DFT results

Q: What does r²SCAN+rVV10 give for 1,3-dimethylimidazol-2-ylidene adsorbed on hydroxylated anatase TiO2(001), with 4.7 terminal OH per nm² (coverage 0.78 per nm², intact) (remark: the real surface's reconstruction is left out; at best metastable, as a reacted form is lower in r2SCAN+rVV10)?
A: The sum of the net atomic Bader charges over the adsorbate is 0.21 e and the E_vac(after adsorption) − E_vac(before adsorption) is -1.20 eV.

Task: estimate the r²SCAN+rVV10 result for HexSH adsorbed on amorphous SiO2 with 2.1 OSiMe3 and 2.1 OH per nm² (coverage 0.69 × 10¹⁴ cm⁻², molecular state) (remark: one small patch, and a learned potential made the glass; the surface is metastable, as it has a lower form).
Answer: sum of the net atomic Bader charges over the adsorbate 0.03 e and E_vac(after adsorption) − E_vac(before adsorption) -0.14 eV